Calculated properties

monoclinic (P21/c) ZrO2 with La on 6.25% of the cation sites and W on 3.12% of the cation sites (stress-free, one quasi-random Zr29La2WO64 cell) was studied in r2SCAN+rVV10, where its orientationally averaged static dielectric constant, clamped cell equals 21.3, its smallest principal value of εr^S (static) equals 17.0, its intermediate principal low-frequency dielectric constant at constant strain, ionic plus electronic equals 22.5 and its largest principal static εr at constant strain equals 24.3. Within PBEsol ΔSCF on r2SCAN+rVV10 geometries, a C atom (in C6H7; bonded to 3 C, and to Si of the surface) of reacted Pt(MeCp)Me3 (split into C8H13Pt (on Si) and CH3 (on Si)) on bare Si(100), with buckled dimers (p(2×2)) (coverage 0.85 per nm²) (remark: not checked against measurements; other products may be lower) is found to have a core-level C 1s binding-energy shift (relative to C bonded to 3 C and Pt in gaseous Pt(MeCp)Me3) of -0.80 eV. an isolated slab with 4 metal-atom layers built from bulk ferroelectric Pca21 ZrO2 in the (110) orientation (polar c axis, bare surfaces) was studied in r2SCAN+rVV10 (remark: not checked against measurements; the k-mesh can miss a band edge), where its VBM depth below the mean vacuum level of the two faces equals 6.00 eV, its mean electron affinity of the two faces equals 1.92 eV and its computed band gap (counting any surface states) equals 4.09 eV. The reaction O-H* + Si3H8 → O-SiH(SiH3)2* + H2 on a-Si2N2O surface with 1.7 NH2 nm⁻², 3.4 OH nm⁻² and 3.4 NH nm⁻² (cell footprint 1.18 nm²) was studied in HSE06-D3(BJ)//r2SCAN+rVV10 (remark: r2SCAN+rVV10 missed its lab check on barriers; its edge-sharing tetrahedra may be unusually reactive; one patch of a glass that a learned potential made; the slab has a lower form), where its activation barrier relative to the adsorbed state equals 1.47 eV and its ETS relative to the separated reactants equals 0.74 eV.